r2SCAN with semicore states gives an O atom (bonded to 1 In and 2 Ga at 1.80 to 2.17 Å) in low-density amorphous InGaZnO4 (5.53 g/cm³) (defect-free, quenched sample 7) (remark: such values missed their lab check; a learned potential made the glass) a nuclear quadrupole coupling constant C_Q of ¹⁷O of 4.82 MHz.